DFT results

When a nearest-neighbor C_As–H_i pair in cubic BAs (charge 0, C3v symmetry, local vibrational mode: the 5th highest of 9, 2-fold degenerate, in a phonon gap) is calculated with r2SCAN, the share of the mode's kinetic energy (on a B 1.70 Å from the defect's C, the highest in share of 3 such) is 0.23, the share of the mode's kinetic energy (on a B 1.70 Å from the defect's C, the 2nd highest in share of 3 such) is 0.22, the share of the mode's kinetic energy (on a B 1.70 Å from the defect's C, the 3rd highest in share of 3 such) is 0.22 and the share of the mode's kinetic energy (on the defect's H) is 0.12. We ran r2SCAN on a nearest-neighbor Lu_Hf–S_O pair in m-HfO2 (charge +3, at a 3-fold site of O, C1 symmetry, local vibrational mode: the highest of 2, mainly a stretch of O-S) and found that its share of the mode's kinetic energy (on an O 1.57 Å from the defect's S) is 0.57 and its share of the mode's kinetic energy (on the defect's S) is 0.36. When a nearest-neighbor P_N–Be_i pair in GaN (charge +2, Cs symmetry, local vibrational mode: the 4th highest of 6, in a phonon gap) is calculated with r2SCAN, the share of the mode's kinetic energy (on the defect's Be) is 0.45, the share of the mode's kinetic energy (on an N 1.70 Å from the defect's Be, the highest in share of 3 such) is 0.11, the share of the mode's kinetic energy (on a nearby P) is 0.09, the share of the mode's kinetic energy (on an N 1.70 Å from the defect's Be, the 2nd highest in share of 3 such) is 0.07, the share of the mode's kinetic energy (on a Ga 2.26 Å from the defect's Be) is 0.07 and the share of the mode's kinetic energy (on an N 1.70 Å from the defect's Be, the 3rd highest in share of 3 such) is 0.06. We ran r2SCAN on a nearest-neighbor P_Ge–O_i pair in Ge (at the measured lattice, charge +1, Cs symmetry, local vibrational mode: the 2nd highest of 4) and found that its share of the mode's kinetic energy (on the defect's P) is 0.45, its share of the mode's kinetic energy (on the defect's O) is 0.33, its share of the mode's kinetic energy (on a Ge 1.84 Å from the defect's O) is 0.21 and its angle of the motion from a ⟨100⟩ direction (for the defect's P) is 27 degrees. When a nearest-neighbor Mg_In–P_In pair in InP (charge -1, C1 symmetry, local vibrational mode: the 4th highest of 14 found about its light atoms) is calculated with r2SCAN (remark: further local modes may be missing; may lie within the host's longitudinal optical band), the share of the mode's kinetic energy (on the defect's Mg) is 0.30, the share of the mode's kinetic energy (on a P 2.51 Å from the defect's Mg, the higher in share of 2 such) is 0.18, the share of the mode's kinetic energy (on a P 2.51 Å from the defect's Mg, the lower in share of 2 such) is 0.13, the share of the mode's kinetic energy (on a P 2.56 Å from the defect's Mg) is 0.12, the share of the mode's kinetic energy (on a nearby P) is 0.03 and the angle of the motion from a ⟨100⟩ direction (for the defect's Mg) is 14 degrees. When a nearest-neighbor Be_Al–V_As pair in AlAs (charge 0, C3v symmetry, local vibrational mode: the highest of 2, 2-fold degenerate) is calculated with r2SCAN, the share of the mode's kinetic energy (on the defect's Be) is 0.92, the share of the mode's kinetic energy (on an As 2.22 Å from the defect's Be, the highest in share of 3 such) is 0.02, the share of the mode's kinetic energy (on an As 2.22 Å from the defect's Be, the 2nd highest in share of 3 such) is 0.02 and the share of the mode's kinetic energy (on an As 2.22 Å from the defect's Be, the 3rd highest in share of 3 such) is 0.02. When a nearest-neighbor Si_As–Te_As pair in GaAs (charge 0, Cs symmetry, local vibrational mode: the 2nd highest of 3) is calculated with r2SCAN, the share of the mode's kinetic energy (on the defect's Si) is 0.79, the share of the mode's kinetic energy (on a Ga 2.37 Å from the defect's Si, the higher in share of 2 such) is 0.10, the share of the mode's kinetic energy (on a Ga 2.37 Å from the defect's Si, the lower in share of 2 such) is 0.10 and the angle of the motion from a ⟨110⟩ direction (for the defect's Si) is 0 degrees. When a nearest-neighbor Al_In–N_O pair in bixbyite In2O3 (space group Ia-3, #206) (charge 0, C1 symmetry, local vibrational mode: the 2nd highest of 3, in a phonon gap) is calculated with r2SCAN, the share of the mode's kinetic energy (on an O 1.95 Å from the defect's Al) is 0.03 and the share of the mode's kinetic energy (on an In 2.43 Å from the defect's N) is 0.02. When C on Si's site next to Sc on Si's site in 4H-SiC (space group P63mc) (4H polytype, charge -1, C1 symmetry, local vibrational mode: the 2nd highest of 5, mostly of atoms other than the defect's C, in a phonon gap) is calculated with r2SCAN, the share of the mode's kinetic energy (on a C 1.71 Å from the defect's C, the higher in share of 2 such) is 0.21, the share of the mode's kinetic energy (on a C 1.65 Å from the defect's C) is 0.20 and the share of the mode's kinetic energy (on a C 1.71 Å from the defect's C, the lower in share of 2 such) is 0.06. We ran r2SCAN on a nearest-neighbor B_Be–V_Be pair in wurtzite BeO (space group P63mc, #186) (charge -1, Cs symmetry, local vibrational mode: the only one, mainly a stretch of O-B) (remark: may lie within the host's longitudinal optical band) and found that its share of the mode's kinetic energy (on the defect's B) is 0.51, its share of the mode's kinetic energy (on an O 1.42 Å from the defect's B) is 0.17 and its angle of the motion from the c axis (for the defect's B) is 11 degrees. When N_O in rhombohedral perovskite LaAlO3 (charge +3, C1 symmetry, local vibrational mode: the 2nd highest of 3 found about its light atoms) is calculated with r2SCAN, the share of the mode's kinetic energy (on a nearby O) is 0.50, the share of the mode's kinetic energy (on an Al 1.83 Å from the defect's N) is 0.19, the share of the mode's kinetic energy (on the defect's N) is 0.11, the share of the mode's kinetic energy (on an O 1.46 Å from the defect's N) is 0.08 and the share of the mode's kinetic energy (on an O 1.50 Å from the defect's N) is 0.03. We ran r2SCAN on O_Sb in GaSb (charge +1, C3v symmetry, local vibrational mode: the 2nd highest of 3) and found that its share of the mode's kinetic energy (on the defect's O) is 0.66, its share of the mode's kinetic energy (on a Ga 2.03 Å from the defect's O, the highest in share of 3 such) is 0.10, its share of the mode's kinetic energy (on a Ga 2.03 Å from the defect's O, the 2nd highest in share of 3 such) is 0.10, its share of the mode's kinetic energy (on a Ga 2.03 Å from the defect's O, the 3rd highest in share of 3 such) is 0.10 and its angle of the motion from a ⟨111⟩ direction (for the defect's O) is 0 degrees. We ran r2SCAN on a nearest-neighbor F_O–P_Si pair in hafnon (HfSiO4) (charge -4, C1 symmetry, local vibrational mode: the highest of 3, mainly a stretch of O-P, in a phonon gap) and found that its share of the mode's kinetic energy (on an O 1.67 Å from the defect's P) is 0.35, its share of the mode's kinetic energy (on the defect's P) is 0.28, its share of the mode's kinetic energy (on a nearby O, the highest in share of 3 such) is 0.16, its share of the mode's kinetic energy (on a Si 2.13 Å from the defect's P) is 0.05, its share of the mode's kinetic energy (on a nearby O, the 2nd highest in share of 3 such) is 0.04 and its share of the mode's kinetic energy (on a nearby O, the 3rd highest in share of 3 such) is 0.02. We ran r2SCAN on a nearest-neighbor Ca_Y–H_i pair in bixbyite Y2O3 (charge 0, C1 symmetry, local vibrational mode: the 2nd highest of 3, a bend or wag of H across its bond to O) and found that its share of the mode's kinetic energy (on the defect's H) is 0.95, its share of the mode's kinetic energy (on an O 0.98 Å from the defect's H) is 0.02 and its angle of the motion from a ⟨110⟩ direction (for the defect's H) is 18 degrees. When a nearest-neighbor C_Al–C_Al pair in alpha-Al2O3 (charge -2, Ci symmetry, local vibrational mode: the highest of 5, shared by the defect's C and C) is calculated with r2SCAN, the share of the mode's kinetic energy (on one of the defect's two C) is 0.47, the share of the mode's kinetic energy (on the other of the defect's two C) is 0.47, the share of the mode's kinetic energy (on an O 1.31 Å from the defect's C, the higher in share of 2 such) is 0.02, the share of the mode's kinetic energy (on an O 1.31 Å from the defect's C, the lower in share of 2 such) is 0.02 and the angle of the motion from the c axis (for the other of the defect's two C) is 70 degrees. We ran r2SCAN on a nearest-neighbor C_O–Y_Zr pair in m-ZrO2 (charge +2, at a 3-fold site of O, C1 symmetry, local vibrational mode: the 2nd highest of 2, mainly a stretch of O-C) and found that its share of the mode's kinetic energy (on the defect's C) is 0.63, its share of the mode's kinetic energy (on an O 1.41 Å from the defect's C) is 0.30 and its share of the mode's kinetic energy (on an O 1.37 Å from the defect's C) is 0.02. When a nearest-neighbor P_Se–V_Se pair in 2H-WSe2 (2H polytype, at the measured lattice, charge -1, C1 symmetry, local vibrational mode: the highest of 3) is calculated with r2SCAN, the share of the mode's kinetic energy (on the defect's P) is 0.88, the share of the mode's kinetic energy (on a W 2.41 Å from the defect's P) is 0.07, the share of the mode's kinetic energy (on a W 2.42 Å from the defect's P) is 0.02 and the angle of the motion from the c axis (for the defect's P) is 21 degrees. We ran r2SCAN on a nearest-neighbor Be_Ga–Fe_Ga pair in β-Ga2O3 (space group C2/m, #12) (charge +1, at a 4-fold site of Ga and a 6-fold site of Ga, C1 symmetry, local vibrational mode: the highest of 2) and found that its share of the mode's kinetic energy (on the defect's Be) is 0.69, its share of the mode's kinetic energy (on an O 1.57 Å from the defect's Be, the higher in share of 2 such) is 0.14 and its share of the mode's kinetic energy (on an O 1.57 Å from the defect's Be, the lower in share of 2 such) is 0.13. We ran r2SCAN on a nearest-neighbor N_O–V_La pair in hexagonal La2O3 (space group P-3m1, #164) (charge +4, at a 4-fold site of O, C1 symmetry, local vibrational mode: the 6th highest of 6, mostly of atoms other than the defect's N) and found that its share of the mode's kinetic energy (on an O 1.24 Å from the defect's N, the higher in share of 2 such) is 0.36, its share of the mode's kinetic energy (on an O 1.24 Å from the defect's N, the lower in share of 2 such) is 0.34, its share of the mode's kinetic energy (on an O 1.28 Å from the defect's N) is 0.23 and its share of the mode's kinetic energy (on the defect's N) is 0.07. When a nearest-neighbor V_Ga–H_i pair in CuAu-type In0.5Ga0.5As (In and Ga in alternate (001) planes (the real alloy is mostly random), charge -2, Cs symmetry, local vibrational mode: the 3rd highest of 3, a bend or wag of H across its bond to As) is calculated with r2SCAN (remark: less sure, as it changed much with one k-point), the share of the mode's kinetic energy (on the defect's H) is 0.97, the share of the mode's kinetic energy (on an As 1.51 Å from the defect's H) is 0.02 and the angle of the motion from the c axis (for the defect's H) is 90 degrees.